Computed values

a single Ag adatom on Ti(0001) under 3% of biaxial tension by PBEsol => nearest Ti neighbor distance at the minimum-energy binding site 2.70 Å, adatom height at the lowest-energy site, relative to the outermost atom of the clean surface 1.99 Å, abs(m_s) of the adatom from Hirshfeld partitioning, lowest-energy adsorption site 0.02 μB